bare α-Al₂O₃ (0001) substrate, surface Al atom (bonded to 3 O, and to N of the adsorbate; 0.5 Å above the adsorbate-free surface's top heavy atom) beside the adsorbed product of the step SiMe2(NMe2)2 → SiMe2(NMe2)* + NMe2*, 0.73 nm⁻² coverage; HSE06 ΔSCF on r2SCAN+rVV10 geometries (remark: its lab check passed, but had no case like this; the product may have lower forms); core-level Al 2p3/2 binding-energy shift (relative to the substrate's own line): -1.51 eV
Al(C₂H₅)(CH₃O)* → Al(CH₃O)* + C₂H₅* on Al-terminated Al₃Ta(110); optB88-vdW//rev-vdW-DF2 (remark: the same calculation in rev-vdW-DF2 missed its lab check); activation barrier from the adsorbed reactant: 1.02 eV